Computed values

crystal, symmetry, system, lab value, functional, result
rhombohedral Ru2Sr7O12, "R32, #155", -, -, DFT-r2SCAN, bulk modulus 98 GPa
cubic Ni2Zr, "Fd-3m, #227", -, -, DFT-r2SCAN, bulk modulus 181 GPa
rhombohedral As2Te3, "R3c, #161", -, As2Te3 (C2/m): formation enthalpy -9 kcal/mol (298 K), r²SCAN+rVV10, formation energy 0.1 eV per atom
tetragonal FeO2, "I-42d, #122", -, -, DFT-r2SCAN, magnetic moment 0.0 μB per atom
orthorhombic P2O5, "C222_1, #20", -, P2O5 (amorphous): optical gap 8.6 eV (UV absorption edge), DFT-r2SCAN, calculated band gap 6.1 eV
monoclinic IrHfPtO6, "P2_1/c, #14", -, -, r²SCAN+rVV10, magnetic moment 0.0 μB per atom
cubic Fr2InCmCl6, "Fm-3m, #225", compare: mixture, -, RPBE, volume in RPBE 42.51 Å³ per atom; formation energy in RPBE -1.865 eV per atom; largest moment on an atom in RPBE 6.63 μB
orthorhombic Cu4YSrBaO8, "Amm2, #38", (001) slab, -, DFT-r2SCAN, surface energy 0.8 J/m²
monoclinic RuTeS, "P2_1/c, #14", -, -, r²SCAN+rVV10, magnetic moment 0.0 μB per atom
triclinic AlInNi2O5, "P-1, #2", -, -, r²SCAN+U, volume 11 Å³ per atom
ScAlTiO5, Pnma, -, -, DFT-r2SCAN, energy above competing phases -1 meV/atom; cohesive energy 6.80 eV/atom
Ni2GeO4, Fd-3m, -, -, "r²SCAN+U, by a search for non-collinear orders", net moment with spins free to turn 0.00 μB per formula unit
monoclinic AlGaPtO5, "C2/m, #12", -, -, DFT-r2SCAN, volume 12 Å³ per atom
triclinic In2PtGeS5, "P-1, #2", -, -, r²SCAN+rVV10, density 5.76 g/cm³; energy above competing phases 36 meV/atom; cohesive energy 4.07 eV/atom
monoclinic SbB3O6, "C2, #5", -, -, r²SCAN+rVV10, magnetic moment 0.0 μB per atom
monoclinic IrLa2O4, "C2/m, #12", -, -, DFT-r2SCAN, density 8.30 g/cm³; energy above competing phases 452 meV/atom; cohesive energy 6.18 eV/atom; states at Fermi level 0.04 per eV per atom